First-principles data

At the r²SCAN+rVV10 level, Np(HPO<sub>3</sub>)<sub>2</sub> in P-3m1 shows a cohesive energy per atom of 5.34 eV atom⁻¹ and a ρ<sub>calc</sub> of 4.45 g/cc.